Calculated properties

DD-PBE0 on HSE06 geometries predicts that a substitutional copper impurity at the hafnium site in zircon-type HfSiO$_{4}$ (charge +1, spin 2, about C1 symmetry, nucleus: Hf with 8 O at 2.07 to 2.28 Å, 3.88 Å from the atom with the most spin) (remark: hardly checked against measurements for such a metal; a lower, rearranged state exists; the isotropic part lacks core polarization) has an isotropic ¹⁷⁷Hf hyperfine coupling a of -4.66 MHz and an axial ¹⁷⁷Hf hyperfine coupling b (A∥ = a + 2b) of -0.18 MHz.
LAK on r2SCAN geometries gives an O atom (bonded to 3 In and 1 Zn at 1.96 to 2.24 Å) in amorphous mixed oxide of indium, gallium and zinc in the atomic proportions 3:1:1 (defect-free, quenched sample 7) (remark: such values missed their lab check; a learned potential made the glass) a quadrupole coupling C_Q of ¹⁷O of -1.87 MHz.
transition-state theory on r2SCAN+rVV10 with PBEsol's prefactor gives a S adatom on Pd(111) (remark: this method missed its lab check on barriers; the slab's magnetism may be an artefact) a rate per path of hopping in the easiest direction (25 °C) of 2.5e+06 s⁻¹, a rate per path of hopping in the easiest direction (100 °C) of 4.8e+07 s⁻¹, a rate per path of hopping in the easiest direction (250 °C) of 1.4e+09 s⁻¹ and a rate per path of hopping in the easiest direction (400 °C) of 9.1e+09 s⁻¹.
HSE06 ΔSCF on r2SCAN+rVV10 geometries gives a surface Al atom (bonded to 4 O; 2.4 Å below the adsorbate-free surface's top heavy atom) beside intact adsorbed AlCl3 on clean surface of Al$_{2}$O$_{3}$ in the amorphous phase (coverage 0.90 per nm²) (remark: its lab check passed, but had no case like this; one small patch, and a learned potential made the glass; partly dissociated, with a bond stretched by over 18%; a bond of the surface opens) a core-level Al 2p3/2 binding-energy shift (relative to the substrate's own line) of 0.61 eV.
DFT-PBEsol predicts that the band of the Mg-O stretch of OH2 bonded to Mg (one mode per cell) at the reacting site before the step Mg-O-H* + HfCl4 → Mg-O-HfCl3* + HCl (earlier: MgCp2 binds at O-H and loses Cp as CpH, then H2O replaces the grafted group's Cp with OH, releasing CpH) on hydroxylated (101) face of α-cristobalite SiO$_{2}$ with 4.9 OH nm⁻² present as single silanols (1.6 nm² cell) (remark: not checked against measurements; other bonds also changed, which the equation doesn't show; less sure, as it couples to atoms that were held) has an infrared intensity (per cell, field normal to the surface) of 19 km/mol.
DD-r2SCAN gives a substitutional fluorine impurity at the oxygen site in ordered Hf$_{0.5}$Zr$_{0.5}$O$_{2}$ (Pc, No. 7) (on the O site with 1 Hf + 2 Zr neighbours at a mean 2.11 Å, net spin 1 μB at charge 0 and 0 μB at charge -1) a mass-weighted displacement ΔQ between the charge states (0/-1) of 4.72 amu^½ Å and a largest displacement of an atom between the charge states (0/-1) of 0.48 Å.
r2SCAN with semicore states predicts that an O atom (bonded to 5 In at 2.16 to 2.53 Å) in amorphous In2O3 (defect-free, quenched sample 5) (remark: such values missed their lab check; a learned potential made the glass) has a quadrupole coupling C_Q of ¹⁷O of -1.53 MHz.
r2SCAN+rVV10 predicts that a metal–ferroelectric–metal stack (P4mm PbZr$_{0.5}$Ti$_{0.5}$O$_{3}$ (001) film, IrAl (001) electrodes with Ir termination, short-circuited) (16 cation planes thick, ending in (Zr,Ti)O2 below and PbO above, ordered alloy, CsCl-type IrAl strained to fit the film, abrupt single-domain model, polarized toward the top interface, planes counted from the interface that the polarization points away from) (remark: not checked against measurements; the electrode is strained by up to 5.7%) has an out-of-plane polar cation-anion offset in cation plane 13 of 0.36 Å, an out-of-plane polar cation-anion offset in cation plane 14 of 0.47 Å, an out-of-plane polar cation-anion offset in cation plane 15 of 0.37 Å and an out-of-plane polar cation-anion offset in cation plane 16 of 0.45 Å.
harmonic transition-state theory on optB88-vdW//rev-vdW-DF2 predicts that the reaction Ir(EtCp)(cod)* → Ir(cyclo[C(CHCH3)CHCHCHCH])(cod)* + H* on Ir(211) precovered with 5.5 H per nm² (1.82 nm² cell, cod: 1,5-cyclooctadiene) (remark: the same calculation in rev-vdW-DF2 missed its lab check on clean surfaces' barriers; any barrier to entering the layer is left out; may be too fast, as any rise to the separated fragments isn't counted) has a log10 of the reaction probability per collision from the gas (300 °C, if the layer doesn't block it) of 0.0.
DFT-r2SCAN predicts that a complex of a substitutional nitrogen impurity at the oxygen site and a substitutional titanium impurity at the gallium site in β-Ga$_{2}$O$_{3}$ (charge 0, on the O site with 3 Ga at 1.84 to 1.94 Å and the Ga site with 6 O at 1.94 to 2.07 Å, atom: Ti with 1 N at 1.80 Å and 5 O at 1.95 to 2.17 Å, part of the defect) has a Bader charge of Ti (ground state) of 2.23 e.
harmonic transition-state theory on r2SCAN+rVV10//rev-vdW-DF2 predicts that Ni(PF$_{3}$)$_{4}$* → Ni(PF$_{3}$)$_{3}$* + PF$_{3}$* on the (110) face of NiAl, Al/Ni-terminated, with 4.9 Al(CH$_{3}$) nm⁻² preadsorbed (1.64 nm² cell) (remark: the same calculation in rev-vdW-DF2 missed its lab check on clean surfaces' barriers; any barrier to entering the layer is left out; only an estimate, as no saddle converged) has a log10 of the reaction probability per collision from the gas (300 °C, if the layer doesn't block it) of -4.6.
HISS predicts that an intact Hf-O bond near the interface of amorphous HfO$_{2}$ on single-layer WSe$_{2}$ (2.4 Å into the amorphous HfO2 from interface 1, total charge 0, reaction: Hf-O + HF → Hf-F + H-O) (remark: one path at one site in one model; not checked against measurements) has an energy of the initial state relative to the neutral site alone and HF in the gas of -0.40 eV, an energy of the transition state relative to the neutral site alone and HF in the gas of 0.69 eV and an energy of the final state relative to the neutral site alone and HF in the gas of -0.70 eV.
B3LYP-D4/C-PCM gives the first transition state in the aqueous cleavage of the Si-Si bond of SiH3-SiH3 (a cluster model of silicon) by F⁻ (1 further explicit water, etchant at 1 mol/L, associative path; at this point: Si-F forms) a Si-Si distance (bond to the leaving group) of 2.342 Å, a magnitude of the imaginary frequency of 65 cm-1, a Si-F distance (forming bond) of 2.153 Å and an angle between the forming bond and the bond to the leaving group of 78 degrees.
r2SCAN+rVV10 gives initially bare hexagonal La2O3(0001), after adsorbing 7.5 HBr per nm² (1.20 nm² cell) (remark: a rebuilt layer, which a real surface needn't reach) a mean Bader charge before the modification (surface O bonded to 1 H of the added atoms) of -1.39 e, a mean Bader charge after the modification (surface O bonded to 1 H of the added atoms) of -1.34 e, a mean length of the intact back bonds to La before the modification (surface O bonded to 1 H of the added atoms) of 2.468 Å and a mean length of the intact back bonds to La after the modification (surface O bonded to 1 H of the added atoms) of 2.554 Å.
RPBE//rev-vdW-DF2 predicts that the reaction Ni(CH2CHCH2)(Cp)* + O* → Ni(CH2CHCH2)* + cyclo[CH(O)CHCHCHCH]* on Ni(111) (remark: the path may rise further; a lower minimum lies just before the saddle; only an estimate, as no saddle converged) has an activation barrier from the separately adsorbed reactants of 0.42 eV.
LAK ΔSCF on r2SCAN geometries predicts that a Zn atom (with a share of the trapped electrons; neighbours O at 1.99, 1.99 and 2.00 Å; nearest metal Ga at 2.38 Å; 2.64 Å from the defect) at an O vacancy holding one H (charge -1; as H on metal; the missing O was bonded to 1 Ga and 3 Zn; nearest metals Ga at 1.7 Å, Zn at 1.8 Å, Zn at 2.3 Å, Zn at 2.6 Å and Zn at 3.1 Å) in a-GaZnO (Ga:Zn = 1:5) (remark: not checked against measurements; a learned potential made the glass; it may ionize in a larger cell; metals trap two of the electrons, and in HSE06 such forms are almost never as stable as charge +1; without the cell's charged background, about 0.2 eV higher per unit of positive charge) has a core-level Zn 2p binding-energy shift (relative to its element's mean in the defect-free film) of -0.57 eV.